Calculated properties

At the rVV10 level, Sb_Te (site 1 of 3) in trigonal Ga₄Al₄Te₃Se₅ (P3m1, trigonal) (1 of 9 replaced) shows a computed highest occupied to lowest unoccupied eigenvalue gap of 0.000 eV.
According to r²SCAN, the triclinic Ni₈SnAs₂ (100) surface (P1̄, triclinic) (8.2 Å thick film) has a near-Fermi-level density of states (DOS, window half-width ≈ 0.2 eV) of 0.781 states/eV per atom.
At the HSE level, monoclinic CsZnInP₂ (C2/m, monoclinic) shows a computed direct gap E_g,dir of 1.650 eV.
According to HSE, the (110) surface of Cd2Mn3O8 (C2/m) (5.0 Å film) (remark: not the ground state) has an average nearest-neighbor distance of 1.859 Å, a geometric slab thickness excluding atomic radii of 3.920 Å and a minimum atomic pair distance r_min of 1.684 Å.